Crystal, Symmetry, Case, Functional, Remark, Result, lab value
CeAuSbBi, "Pmm2, #25", -, MACE-MPA-0 (machine-learned potential), -, ΔEf -0.63 eV/atom, -
rock-salt VN, Fm-3m, -, PBEsol+DMFT, -, calculated bandgap energy 0.00 eV, "band gap 0 eV (NaCl type, a metal, no gap)"
TaSe2 (tantalum diselenide), "R-3m, #166", -, rev-vdW-DF2, -, electronic density of states near the Fermi level (within about 0.4 eV) 0.490 states/eV per atom, -
Ga2ZnIr2Co2Fe, "P4/mmm, #123", 2 + 2 superlattice, GGA-PBEsol, doubtful, magnetocrystalline anisotropy energy (positive for an easy axis) -0.206 meV per atom; magnetocrystalline anisotropy energy density (positive for an easy axis) -2.659 MJ/m³, -